Q: What does HSE06 give for an atomically thin sheet of Mn2SSe2 (parallel bilayer, Se-on-S stacking)?
A: The electronic density of states near the Fermi level (within about 0.2 eV) is 0.198 states/eV per atom, the degree of spin polarisation around EF is 100 % and the maximum site-projected spin moment is 4.218 μ_B.

Task: estimate the rev-vdW-DF2 result for an atomically thin sheet of TaNbCSe2 (parallel bilayer, Se-on-Nb stacking) (remark: doubtful).
Answer: electronic density of states near the Fermi level (within about 0.2 eV) 0.227 states/eV per atom